Al(iPr-amd)(CH3)2 adsorbed on Cu(111), iPr-amd: N,N'-diisopropylacetamidinate / optB88-vdW//rev-vdW-DF2 (remark: the same calculation in rev-vdW-DF2 missed its lab check on binding energies) / harmonic free energy of adsorption at 10 Pa (200 °C): 0.22 eV
reaction Ni(CH2CHCH)* → Ni* + CH2CHCH* on Ni/Si-terminated NiSi(010) (axes b < a < c) / RPBE//rev-vdW-DF2 / activation barrier from the adsorbed reactant: 0.81 eV
Ru(0001) surface with a 1/4 ML p(2×2) oxygen adlayer in hcp hollow sites, surface Ru atom (bonded to 9 Ru, and to Cl of the adsorbate; 1.2 Å below the adsorbate-free surface's top heavy atom) beside intact adsorbed GaCl3, coverage 0.99 per nm² / r2SCAN+rVV10 (remark: at best metastable, as a reacted form is lower) / shortest bond length Ru-Ru: 2.58 Å / longest bond length Ru-Ru: 2.73 Å / bond length Ru-Cl (to the adsorbate): 2.48 Å
perovskite-structured NaTaO₃, (111) film at 0% biaxial strain, space group P21/c / r2SCAN+rVV10 (remark: not checked against measurements; functionals give different space groups) / strain energy relative to the stress-free cell: 1.7 meV per formula unit / mean in-plane stress (positive if tensile): -0.7 GPa
amorphous indium zinc oxide with an atomic In:Zn ratio of 1:5, O atom (bonded to 2 In and 2 Zn; 2.93 Å from the defect) at an O vacancy holding one H (charge +1; as H on metal; the missing O was bonded to 4 Zn; nearest metals Zn at 1.9 Å, Zn at 2.0 Å, Zn at 2.0 Å, Zn at 2.6 Å and In at 3.0 Å) / r²SCAN (remark: such values missed their lab check; a learned potential made the glass; the sign means little, as η is near 1) / quadrupole coupling C_Q of ¹⁷O: 2.71 MHz / field-gradient asymmetry η: 0.92
clean monoclinic ZrO₂(-111) slab, Cl atom (bonded to Si; 1.9 Å above the adsorbate-free surface's top heavy atom) of intact adsorbed SiCl4, coverage 0.75 per nm² / r2SCAN ΔSCF on r2SCAN+rVV10 geometries (remark: its lab check passed, but had no case like this; at best metastable, as a reacted form is lower) / core-level Cl 2p3/2 binding energy (from the vacuum level of the adsorbate-free surface, calibrated to one measured line): 204.08 eV
Pt2Al3 in P-3m1, free-standing 1.18 nm diameter [2-1-10] nanowire, 29 atoms per repeat, as Al17Pt12 / PBEsol on rescaled r2SCAN geometries (remark: this method missed its lab check on elements' work functions; partly reconstructed from the ideal cut) / work function: 4.27 eV
BAs (F-43m) with C on 3.12% of the As sites (1.1×10²¹ cm⁻³), periodic array of neutral dopants, at the undoped r2SCAN lattice, no spin-orbit coupling / LAK on r2SCAN geometries (remark: not checked against measurements) / Fermi level below the valence band edge: 0.372 eV / Fermi level below the conduction band edge: 2.080 eV
supported Sb_4 cluster on θ-TaN(0001) terminated by a complete NH layer at the next N positions, lowest form found, unreacted with the surface / RPBE (remark: the same calculation in r2SCAN+rVV10 missed its lab check; an idealized termination) / binding energy per atom against isolated adatoms (positive if bound): 1.96 eV / energy to detach one atom as an isolated adatom: 3.32 eV / binding energy per atom against free atoms (positive if bound): 2.13 eV / energy to split into adsorbed clusters of 2 and 2 atoms: 2.71 eV
HZO (HfZrO₄) in No. 7, (V_{O} + V_{O}) complex, on the O site with 2 Hf + 1 Zr neighbours at a mean 2.11 Å and the O site with 2 Hf + 2 Zr neighbours at a mean 2.19 Å, net spin 1 μB at charge -1 and 0 μB at charge -2, in a metastable form at charge -1 / HSE06 + one-dimensional multiphonon theory (remark: one charge is never the lowest (negative U); such values missed their lab check badly, and real capture can be far faster) / direct multiphonon capture cross-section at 300 K (electron capture at charge -1): 1.1e-15 cm² / direct multiphonon capture cross-section at 150 K (electron capture at charge -1): 3.6e-16 cm² / direct multiphonon capture cross-section at 450 K (electron capture at charge -1): 1.7e-15 cm² / direct multiphonon capture coefficient at 300 K (electron capture at charge -1): 9.6e-09 cm³/s / activation energy of the capture cross-section near 300 K (electron capture at charge -1): 0.03 eV
rearranged form of amorphous SiO2 with OH, one impact of a neutral 25 eV Ar atom, incident along the normal, on a line that passes 1.06 Å from O 2.2 Å below the top and 1.50 Å from Si 2.4 Å below the top, slab at 0 K, at the moment of the greatest force on the projectile / RPBE on r2SCAN geometries (remark: not checked against measurements; one trajectory, not a mean; a learned potential made the glass) / potential energy (relative to the slab at rest and the projectile far away): 8.17 eV
first intermediate in the aqueous cleavage of the Ge-O bond of Ge(OH)F2-OSiH3 (a cluster model of SiGe's oxide) by HF with H3O⁺, 3 further explicit waters, etchant at 1 mol/L, its parts already together, associative path; at this point: adduct / ωB97M-V/SMD//B3LYP-D4 / Ge-O Wiberg bond order (bond to the leaving group): 0.69 / intrinsic atomic orbital charge on the central Ge: 1.87 e / intrinsic atomic orbital charge on the leaving O: -0.96 e
bare (110) face of GaAs, surface Ga atom (bonded to 3 As, and to Co of the adsorbate; 0.3 Å below the adsorbate-free surface's top heavy atom) beside intact adsorbed CoCp(CO)2, coverage 0.74 per nm² / r2SCAN ΔSCF on r2SCAN+rVV10 geometries (remark: its lab check passed, but had no case like this; its calibration, in a metal, may not carry over) / core-level Ga 2p3/2 binding energy (from the vacuum level of the adsorbate-free surface, calibrated to one measured line): 1121.91 eV
Si in Fd-3m, interstitial Cl at the Frank partial of vacancy type, Burgers vector 1/3⟨111⟩, line along ⟨110⟩, fault plane (111), core structure: 5/7 ring, with every atom fourfold, one defect per 15.4 Å of line / HSE06 on r2SCAN geometries (remark: the same calculation in r2SCAN missed its lab check) / binding energy to the dislocation (positive if they attract, Fermi level 0.17 eV above the valence band): 2.21 eV / binding energy to the dislocation (positive if they attract, Fermi level 0.92 eV above the valence band): 2.47 eV
the aqueous cleavage of the Si-Ge bond of SiH-Ge at a corner of a ten-atom cage cut from silicon and capped with H, as on a (111) face, with Si elsewhere (a cluster model of SiGe) by F⁻, 3 further explicit waters, etchant at 1 mol/L, associative path / LC-ωPBE-D3(BJ)/SMD//B3LYP-D4 (remark: this method missed its lab check) / Gibbs energy of the reactant complex relative to the separated reactants (25 °C): 31.2 kJ/mol / Gibbs energy of the first transition state relative to the separated reactants (Si-F forms, 25 °C): 65.3 kJ/mol / Gibbs energy of the first intermediate relative to the separated reactants (adduct, 25 °C): 60.0 kJ/mol / Gibbs energy of the second intermediate relative to the separated reactants (with the bond broken and a new group on the center, 25 °C): 97.2 kJ/mol / Gibbs energy of the third intermediate relative to the separated reactants (with the bond broken and a new group on the center, 25 °C): 109.9 kJ/mol / Gibbs energy of the fourth transition state relative to the separated reactants (H transfer, 25 °C): 113.9 kJ/mol
trigonal intermetallic Ni₂Al₃ in No. 164, point defect Mg_{Ni} / PBEsol on r2SCAN geometries (remark: not checked against measurements) / solution energy (against bulk Mg and bulk Ni): 2.69 eV
one Ga atom on free-standing monolayer 1H-TaS2 with O in place of one S of the upper face, where it lands from below / rev-vdW-DF2 (remark: the same calculation in r2SCAN+rVV10 missed its lab check) / height above the sheet's mid-plane: -3.51 Å
cubic carbon (C) in No. 227, point defect Na_{C}, charge 0, spin 3/2, about Td symmetry, nucleus: C with 4 C at 1.48 to 1.55 Å, 1.48 Å from the atom with the most spin, mean of 12 alike / r2SCAN on HSE06 geometries (remark: in a test radical the isotropic part was over 25% off the all-electron value) / isotropic ¹³C hyperfine coupling a: -6.87 MHz / axial ¹³C hyperfine coupling b (A∥ = a + 2b): 0.56 MHz
the reaction SiH4* → SiH3* + H* on Co/Si-terminated CoSi(100) precovered with 3.2 Me-amd per nm², 1.56 nm² cell, Me-amd: N,N'-dimethylacetamidinate / rev-vdW-DF2 (remark: this method missed its lab check on clean surfaces' barriers; the layer has a lower arrangement that the search missed; the clean surface's cell may differ in width; the clean surface's value is doubtful) / energy of the transition state less that on the clean surface, both relative to the gas: 0.43 eV
reaction Ti(CH3)2Cp2* + H* → Ti(CH3)2(Cp)* + CpH* on Si/Ti-terminated C54-TiSi2(131) (axes a < b < c) / RPBE//rev-vdW-DF2 (remark: the path may rise further; only an estimate, as no saddle converged) / activation barrier from the separately adsorbed reactants: 0.51 eV
the reactant complex of the gas-phase ligand exchange PtHCl(CO)2 + BH3 → PtH2(CO)2 + BH2Cl, singlet / PBE0-D3(BJ)//ωB97X-D3(BJ) (remark: not checked against measurements) / enthalpy at 298 K relative to the separated reactants: -53.8 kJ/mol
amorphous indium gallium oxide with an atomic In:Ga ratio of 1:2, O atom (of those within 4 Å) whose 1s level changes most at an O vacancy (charge +2) / r2SCAN with a full core hole (remark: such values missed their lab check; a learned potential made the glass; some sites include a lasting rearrangement of the glass) / shift of the centroid of the O K-edge absorption (relative to the same atom without the defect, mean over 37 sites): -0.11 eV / shift of the centroid of the O K-edge absorption (relative to the same atom without the defect, lowest of 37 sites): -0.91 eV / shift of the centroid of the O K-edge absorption (relative to the same atom without the defect, highest of 37 sites): 0.67 eV / scatter (1σ) of the shift of the centroid of the O K-edge absorption (over 37 sites): 0.33 eV / shift of the centroid of the O K-edge absorption (relative to the same atom without the defect, mean over the 8 sites where it's bonded to 3 Ga): 0.03 eV / shift of the centroid of the O K-edge absorption (relative to the same atom without the defect, mean over the 5 sites where it's bonded to 2 In and 1 Ga): 0.04 eV
uncovered wz-ZnO(10-10) slab, band of the symmetric Mo-O stretch of O bonded to Mo and three Zn (mixed with the Zn-O stretch of O bonded to Mo and three Zn; one mode per cell) at the reacting site after the step MoO2Cl2 → MoO2Cl* + Cl*, 1.3 nm² cell / r2SCAN+rVV10 (remark: such values missed their lab check in r2SCAN+rVV10; the product may have lower forms) / harmonic wavenumber: 588 cm-1
amorphous Ta2O5 with 4.7 OH per nm², Cl atom (no bond to the surface; accepting 3 H bonds from O) of reacted SiMe3Cl (split into C3H9Si (on O) and Cl (with no bond to the surface)), coverage 0.79 per nm² / r2SCAN ΔSCF on r2SCAN+rVV10 geometries (remark: its lab check passed, but had no case like this; one small patch, and a learned potential made the glass; the surface is metastable, as it has a lower form; other products may be lower) / core-level Cl 2p3/2 binding energy (from the vacuum level of the adsorbate-free surface, calibrated to one measured line): 202.03 eV